amorphous InGaZnO4 (cooled at 3 K/ps), O atom (bonded to 1 In and 3 Zn; 3.98 Å from the defect) at interstitial H (charge -1; as a hydroxyl; nearest metals Ga at 2.4 Å, Zn at 2.5 Å, Zn at 2.9 Å, Zn at 2.9 Å and Ga at 3.1 Å) | DFT-r2SCAN (remark: such values missed their lab check; a learned potential made the glass; metals trap two of the electrons, and in HSE06 such forms are almost never as stable as charge +1) | ¹⁷O quadrupole coupling constant (C_Q) 2.19 MHz | electric field gradient asymmetry parameter 0.14